Formula  System  Functional  Remark  Quadrupolar coupling constant CQ for nitrogen-14 [MHz]  net spin within the atom's Voronoi cell [electrons]
gallium(III) nitride  pair made of Be incorporated on the Ga sublattice and Fe incorporated on the Ga sublattice, charge -1, spin 5/2, about C1 symmetry, nucleus: N with 3 Ga at 1.94 to 1.95 Å and 1 Fe at 1.98 Å, 1.98 Å from the atom with the most spin  r2SCAN on HSE06 geometries  -  -0.78  0.179
aluminum nitride  pair made of Ga incorporated on the Al sublattice and Ge incorporated on the Al sublattice, charge 0, spin 1/2, about Cs symmetry, nucleus: N with 3 Al at 1.86 to 1.89 Å and 1 Ge at 1.99 Å, 1.99 Å from the atom with the most spin  r2SCAN on HSE06 geometries  this charge is never the stable one  1.45  0.133